[PBEsol on HSE06 geometries] zinc-blende GaP (space group F-43m), Ga on P's site, charge +1, spin 3/2, about Td symmetry (remark: the ground state is unsure): integrated spin density summed over all Ga sites = 1.84 electrons, integrated spin density summed over all P sites = 1.16 electrons
[rev-vdW-DF2] atomic O adsorbed on Mo(321) precovered with 2.4 (Cp) per nm², 1.67 nm² cell (remark: the layer has a lower arrangement that the search missed): net adsorbate charge (Bader partitioning of the electron density) = -1.09 e, ΔΦ (after minus before adsorption) = 0.01 eV, wavenumber of the stiffest harmonic adsorbate mode = 513 1/cm
[PBEsol ΔSCF on r2SCAN+rVV10 geometries] β-Si3N4(0001) slab terminated by 6.0 NH2 and 6.0 NH per square nanometer of surface, C atom (in C6H18N3Zr; bonded to 2 H, N and C; one of 2 alike) of the adsorbed product of the step N-Zr(NEtMe)3* + NH3 → N-Zr(NH2)(NEtMe)2* + HNEtMe (earlier: Zr(NEtMe)4 binds at N-H and loses NEtMe as HNEtMe), adsorption density 0.67 nm⁻² (remark: its lab check passed, but had no case like this; the product may have lower forms): C 1s core-level binding energy (CLBE, from the surface's pre-adsorption vacuum level, aligned to one measured peak) = 289.27 eV
[DFT (PBEsol)] α-quartz SiO2(10-10) with 7.6 vicinal silanols per nm², band of the antisymmetric C-H stretch of CH3 bonded to Si (6 modes per cell) at the reacting site after the step O-H* + SiMe3(NMe2) → O-SiMe3* + HNMe2, cell area 1.3 nm² (remark: not checked against measurements; the product may have lower forms): infrared intensity per cell for polarization perpendicular to the surface = 3.9 km/mol
[r2SCAN with semicore states] amorphous In-Ga-Zn oxide (In:Ga:Zn = 1:4:1), Ga atom (bonded to 5 O at 1.85 to 2.10 Å), defect-free, quenched sample 4 (remark: such values missed their lab check; a learned potential made the glass): ⁷¹Ga C_Q = -19.2 MHz
[LC-ωPBE-D3(BJ)/SMD//B3LYP-D4] H3PO4-induced splitting of Al(OH)2(H2O)-NH2 (AlN model cluster) at its Al–N bond under aqueous conditions, 3 additional explicit waters, etchant concentration 1 mol/L, via initial coordination of the entering group to the metal (remark: this method missed its lab check; includes the metal's uptake of water; the metal may hold too few waters): Gibbs energy change ΔG for forming the prereaction complex from the separated reactants at 25 °C = -13.9 kJ/mol, Gibbs free energy of the first transition state (Al-O bond formation) relative to the separated reactants at 25 °C = 14.8 kJ/mol, Gibbs energy with respect to the infinitely separated reactants of the intermediate with the bond intact and a new group other than water coordinated to the metal at 25 °C = -42.1 kJ/mol, G(TS2) − G(separated reactants) for Al–N bond breaking with H transfer at 25 °C = 2.6 kJ/mol, product-complex free energy at 25 °C, referenced to the free reactants = -43.2 kJ/mol
[PBEsol ΔSCF on r2SCAN geometries] TiN(001)/monoclinic HfO2(010)/TiN(001) capacitor, O atom (bonded to 3 Hf at 2.08 to 2.16 Å and 1 Ti at 2.23 Å; 2.9 Å from the defect's centre; 2.2 Å into the monoclinic HfO2(010) from the electrode's outer plane) at an O vacancy (2.2 Å into the monoclinic HfO2(010) from the electrode's outer plane) in a stack (remark: atoms' shifts narrowly missed their lab check; one small model of the interface; the stack has a lower, rebuilt form; the oxide's binding energies are probably too high): O 1s CEBE (zero at E_F, scale calibrated to one measured line) = 531.61 eV
[rev-vdW-DF2] clean Ir(111) surface, band of the symmetric B-F stretch of F bonded to B (one mode per cell) at the reacting site before the step F* + BF2* → BF3 (earlier: BF3 dissociates at its bond to F), cell area 1.0 nm² (remark: not checked against measurements): infrared intensity per cell for polarization perpendicular to the surface = 160 km/mol
[LAK on r2SCAN geometries] melt-quenched amorphous InGaZnO4 (quench rate 3 K/ps), O atom (bonded to 1 In and 2 Ga at 1.82 to 2.13 Å), quenched structure 6, no defects (remark: such values missed their lab check; a learned potential made the glass): oxygen-17 quadrupolar coupling C_Q = 5.51 MHz
[r2SCAN+rVV10] clean a-Al2O3 surface, etch step *Al + *OH + HBr(g) → *Al-Br + H2O(g) (HBr turning OH into H2O; once the site has reacted with 1 HBr), at a site with one Al that starts bonded to O at 1.78, O at 1.78, O at 1.86, O at 1.89 and O at 1.90 Å, 1.11 nm² cell (remark: one patch of a glass that a learned potential made): Al-Br distance at the transition state (a bond that the reaction forms) = 2.67 Å, O-H distance at the transition state (a bond that the reaction forms) = 1.25 Å, scissile Br–H bond length in the transition structure = 1.66 angstrom, transition-state O-Al bond length, shorter of the two bonds broken = 1.84 angstrom, O-Al bond length at the saddle point, longer of two broken bonds = 2.22 angstrom, TS imaginary frequency (lower bound) = 325 1/cm
[r2SCAN+rVV10] H-terminated 4H-SiC(0001) (one H per surface Si atom), etch step (*C)3Si• + HF(g) → (*C)3SiF + H(g) (the dangling bond taking F from HF), 0.98 nm² surface cell (remark: not checked against measurements; on the hexagonally stacked one of this polytype's two terraces): energy of adsorption before reaction (negative = favourable) = -0.21 eV, reaction energy from separated reactants to separated products = -0.68 eV, reaction energy ΔE_r (free reactants to adsorbed products, desorption excluded) = -0.57 eV
[DLPNO-CCSD(T)/CBS//B3LYP-D4 plus ωB97M-V/SMD solvation] aqueous reaction with reactants SiF3(CH2SiH3) and H2O2 and products SiF3(OCH2SiH3) and H2O, 1 mol dm⁻³ in pure water, undissociated forms, no explicit solvent (remark: checked against only a few measurements): reaction Gibbs energy Δ_rG at 25 °C = -300.7 kJ/mol
[r2SCAN+rVV10//rev-vdW-DF2] atomic Br adsorbed on Sc/Si-terminated ScSi(010) (axes c < a < b) (remark: the same calculation in rev-vdW-DF2 missed its lab check on binding energies): ΔG_ads (harmonic approximation, 200 °C, 10 Pa) = -3.56 eV, ΔG_ads (harmonic approximation, 300 °C, 10 Pa) = -3.36 eV, ΔG_ads (harmonic approximation, 400 °C, 10 Pa) = -3.16 eV
[DFT (r2SCAN)] luzonite-type Ga0.75Al0.25As, C_Al defect, alloy with an ordered atomic arrangement: carbon Bader net charge at a total defect charge of +1 = -0.83 e, carbon Bader net charge at a total defect charge of 0 = -0.70 e, carbon Bader net charge at a total defect charge of -1 = -0.98 e
[PBEsol ΔSCF on HSE06 geometries] SiO2 on (001) silicon (model 4), Si atom (bonded to 1 F at 1.57 Å and 3 O at 1.62 to 1.64 Å; bonded to the added F; 3.8 Å into the amorphous SiO2 from the interface) at a Si dangling bond (backed by three O) with added F (charge 0; 4.0 Å into the amorphous SiO2 from the interface) in a stack (remark: atoms' shifts narrowly missed their lab check; one small model of the interface; the frozen core made Si's shifts 12% too large in test molecules): Si 2p chemical shift relative to the same atom in the absence of the defect = 0.85 eV, Si 2p initial-state shift referenced to the same atom without the defect = 0.66 eV, screening part of the defect-induced Si 2p core-level shift (same atom, with vs. without the defect) = 0.19 eV
[HISS] cubic Y2O3 (space group Ia-3), F on O's site, net spin 1 μB at charge 0 and 0 μB at charge -1, in a metastable form at charge -1 (remark: a lower electronic state was found; the host also self-traps holes; such values missed their lab check): vertical emission energy for radiative capture of a hole by the defect in charge state -1 = 5.31 eV